First-principles data

Formula  Symmetry  Theory  Volume [Å³/atom]
NaAgTa2O6  R3  r2SCAN  12.0